Simulation summary

According to HSE03, Mn2PCl (P3m1) has a magnetic moment per atom of 0.0 μ_B/atom.
At the PBEsol level, CeAgCuGe2 (I-4m2) (+1% biaxial strain in the (001) plane) shows a magnetic moment per atom of 0.1 μ_B/atom.
According to PBE+U, Gd4B2C3 (Pbam) has a magnetic moment per atom of 3.3 μ_B/atom.
According to r2SCAN+rVV10, Cr3Mn3Zn2C2 (P4mm) has a magnetic moment per atom of 1.7 μ_B/atom.